Computed values

Crystal; Space group; Theory; Elastic Debye temperature θ_D [K]
BeCdGe2As4; I-4; DFT (PBEsol); 316.5
ordered Al0.5Ga0.5TaO4; Cm; DFT (PBEsol); 483.0
ScSe; P63/mmc; DFT (r2SCAN); 392.1
Ca4PAsI2; P2/m; DFT (PBEsol); 262.4
AuPt2Zn; I-4m2; DFT (PBEsol); 211.1
Ga2AlPBi2; Imm2; DFT (PBEsol); 225.1
Ir2MgAl; P4/mmm; hybrid DFT (HSE06); 421.0
MnGa2O4; I-4; DFT (LDA); 335.4